Simulation summary

Compound  Case  Functional  Remark  Result
clean Si(001)-2×1  reaction SiH3CH3(g) → SiH3* + CH3* (dissociative adsorption; the two halves go to the two atoms of one dimer) at whichever two nearby dimer atoms give the lowest path (bare Si and bare Si), 2.36 nm² cell  RPBE//r2SCAN+rVV10  not checked against measurements  adsorption energy before reaction (negative if bound) 0.07 eV; reaction energy from separated reactants to product -1.63 eV
α-cristobalite SiO2(101) with 4.9 single Si-OH groups per nm²  reaction Mg-O-H* + Hf(NMe2)4 → Mg-O-Hf(NMe2)3* + HNMe2 (next cycle's ligand exchange; following O-H* + MgCp2 → O-Mg(C5H5)* + CpH and then O-Mg(C5H5)* + H2O → O-Mg(OH)* + CpH; the grafted Mg is bonded to two O and one OH of the surface), 1.63 nm² surface cell  HSE06-D3(BJ)//r2SCAN+rVV10  not checked against measurements; other bonds change too; the reference surface relaxed to a lower form  adsorption energy before reaction (negative if bound) -1.83 eV